DFT results

[rev-vdW-DF2//r²SCAN+rVV10] amorphous SiO2 with 4.1 OH per nm², reaction [C6H5O3P]H* + Ru(EtCp)2 → [C6H5O3P]Ru(EtCp)* + EtCpH (Ru(EtCp)2 = bis(ethylcyclopentadienyl)ruthenium) at a full inhibitor layer of phenylphosphonic acid (bound by PhPO3H2 + OH* → PC6H6O3* + H2O; 3.4 per nm²), less one molecule per cell,, 1.45 nm² cell (remark: not checked against measurements; one patch of a glass that a learned potential made; the slab has a lower form): energy change of reaction from isolated reactants to adsorbed products = 0.48 eV
[HSE06-D3(BJ)//r²SCAN+rVV10] amorphous HfO2 with 6.7 OH per nm², reaction O-H* + Hf(MeCp)2Me(OMe) → O-Hf(MeCp)2(OMe)* + CH4 (Hf(MeCp)2Me(OMe) = methoxo(methyl)bis(methylcyclopentadienyl)hafnium) at a full inhibitor layer of ethanol (bound by EtOH + OH* → C2H5O* + H2O; 5.9 per nm²), 1.19 nm² cell (remark: not checked against measurements; a surface atom is drawn up, over an unknown barrier; one patch of a glass that a learned potential made): energy change of reaction from isolated reactants to adsorbed products = -0.05 eV, reaction energy from the separated reactants to the separated products = 0.16 eV
[RPBE//r²SCAN+rVV10] TiN(111), with a full layer of O in the places of the next N, and H on one O in three, carrying the product of O-H* + Ru(EtCp)(NC4H4) → O-Ru(EtCp)* + pyrrole, reaction Ru(EtCp)* + H2 → RuH* + EtCpH, 0.93 nm² cell (remark: not checked against measurements; the precursor's own reaction is doubtful): reaction energy from the separated reactants to the separated products = 1.82 eV
[r²SCAN+rVV10] pristine Cu(111), reaction Ru(tmm)(CO)3 → Ru(tmm)(CO)2* + CO* (Ru(tmm)(CO)3 = tricarbonyl(trimethylenemethane)ruthenium) at a full inhibitor layer of 1,2,4-triazole (bound by triazole → C2H2N3* + ½ H2; 5.4 per nm²), less one molecule per cell,, 1.48 nm² cell (remark: not checked against measurements; a spectator ligand has slipped on or left its metal; the inhibitors move aside, over an unknown barrier): energy change of reaction from isolated reactants to adsorbed products = 0.46 eV